Computed values

* monoclinic InAu2Sb in Pm, no. 6, +0.75% [010] uniaxial strain: MACE-MPA-0 (machine-learned potential) min. optical phonon freq. at Γ (imag. as negative) 31.99 1/cm
* orthorhombic Be4MgSe4Te in Imm2, no. 44: HSE06 min. optical phonon freq. at Γ (imag. as negative) 54.39 1/cm
* orthorhombic Ta3Ru in Immm, no. 71: HSE06 min. optical phonon freq. at Γ (imag. as negative) 130.2 1/cm
* orthorhombic Sc2Ru4BCSi2 in Amm2, no. 38, lattice fixed to that of Sc2Co4BCSi2: PET-OMat-S (machine-learned potential) min. optical phonon freq. at Γ (imag. as negative) 81.51 1/cm
* Al4PAsSb2 in R3m, +3.6% shear strain between [1-100] and [11-20]: PBEsol min. optical phonon freq. at Γ (imag. as negative) 40.60 1/cm
* tetragonal RuPd2NiGe2 in P-4m2, no. 115: SevenNet-l3i5 (machine-learned potential) min. optical phonon freq. at Γ (imag. as negative) 66.87 1/cm
* Y2ZnGeO6 in R3: HSE06 min. optical phonon freq. at Γ (imag. as negative) 149.7 1/cm
* tetragonal Hf2N2S in I4/mmm, no. 139: PBEsol min. optical phonon freq. at Γ (imag. as negative) 26.81 1/cm
* tetragonal CaWSe4 in I4_1/a, no. 88: PET-MAD-S 1.6 (machine-learned potential) min. optical phonon freq. at Γ (imag. as negative) 41.84 1/cm
* orthorhombic Ca2CdSe3 in Immm, no. 71: PBEsol min. optical phonon freq. at Γ (imag. as negative) -62.63 1/cm
* monoclinic YAgS2 in C2, no. 5: PBEsol min. optical phonon freq. at Γ (imag. as negative) 53.07 1/cm, mean high-frequency relative permittivity 8.133, lattice thermal conductivity (κ_xx + κ_yy + κ_zz)/3 at 300 K 1.489 W/mK, isotopically pure lattice thermal conductivity κ_pure at 300 K, averaged over x, y and z 1.491 W/mK, isotropically averaged refractive index n(λ → ∞) 2.852
* monoclinic magnesium tantalate in C2/m, no. 12: HSE06 min. optical phonon freq. at Γ (imag. as negative) -129.9 1/cm
* tetragonal BaLaAgO4 in I4mm, no. 107: r²SCAN min. optical phonon freq. at Γ (imag. as negative) -39.25 1/cm
* trigonal W2Re2S7Se in P3m1, no. 156: rVV10 min. optical phonon freq. at Γ (imag. as negative) 15.85 1/cm
* monoclinic Ca2MoO5 in C2, no. 5: r²SCAN min. optical phonon freq. at Γ (imag. as negative) 164.2 1/cm
* monoclinic zirconium trisulfide in P2_1/m, no. 11, uniaxial ε_[100] = +2.25%, ε_⊥ = 0: rev-vdW-DF2 min. optical phonon freq. at Γ (imag. as negative) 77.02 1/cm